Simulation summary

When B adatom on a freestanding 2H-MoTe2 monolayer is calculated with r2SCAN+rVV10 (remark: the same atoms are lower as another defect; not checked against measurements), the ΔH_f for q = 0 with α-B as the reservoir is 3.43 eV.
We ran rev-vdW-DF2 on the Mo_W defect in freestanding single-layer 2H-WSe2 at +4% biaxial strain (remark: a lower bound, as the guest's own compounds aren't counted; not checked against measurements) and found that its formation energy of the neutral defect, W-rich, relative to body-centred cubic Mo is -0.40 eV and its formation energy of the neutral defect, Se-rich, relative to body-centred cubic Mo is -1.75 eV.